DFT results

compound	symmetry	case	theory	result
V$_6$Cr$_5$In	Immm	-	HSE12s	density of states within about 0.4 eV of the Fermi energy 0.618 states/eV per atom
RbKCd$_2$As$_2$	P-3m1	(11-20) surface, 11.3 Å film	HISS	electron affinity (EA) 3.07 eV
Ag$_2$SnSiTe$_4$	Fmm2	neutral v$_\text{Ag}$, 32-atom cell, from the pure elements	GGA-PBEsol	defect formation enthalpy ΔH$_f$ 0.06 eV
TiCoPdGa	F-43m	-	r²SCAN	cell parameter a 6.053 Å